{"compound": "orthorhombic Ga5As3Te3", "space_group": "Pmm2", "method": "Boltzmann equation in r²SCAN+rVV10", "coherence fraction κC/(κP + κC) at room temperature in vdW-corrected r2SCAN [%]": 0.97, "r2SCAN+vdW average phonon linewidth-to-frequency ratio at room temperature [%]": 0.7}
{"compound": "HgCd4Te5", "space_group": "R3m", "method": "Boltzmann equation in r²SCAN+rVV10", "coherence fraction κC/(κP + κC) at room temperature in vdW-corrected r2SCAN [%]": 8.47, "max/min LTC anisotropy at room temperature (DFT-r2SCAN + BTE)": 1.48, "300 K lattice thermal conductivity (LTC) in the lowest-κ direction from r2SCAN Boltzmann transport calculations [W/(m K)]": 0.99, "r2SCAN+vdW average phonon linewidth-to-frequency ratio at room temperature [%]": 4.7, "isotropic average of the lattice thermal conductivity tensor at room temperature (Boltzmann transport, r2SCAN meta-GGA) [W/(m K)]": 1.30}